Calculations on the surface reaction CH3CHC(O)CHCCHCHC_ads → CH3CHC(O)CHC_ads + CHCHC_ads over Ru(0001) with optB88-vdW//rev-vdW-DF2 (remark: the same calculation in rev-vdW-DF2 missed its lab check) yield a transition-state energy relative to the adsorbed reactant of 1.09 eV.

With optB88-vdW//rev-vdW-DF2, we obtain for Mo(C6H6)2(ads) → Mo(C6H6)(ads) + C6H6(ads) on H-covered Mo(110), initial H coverage 11.4 atoms nm⁻² (simulation cell of 1.75 nm² in the surface plane) (remark: the same calculation in rev-vdW-DF2 missed its lab check on clean surfaces' barriers; DFT didn't follow the whole path) a transition-state energy relative to the adsorbed reactant of 1.08 eV.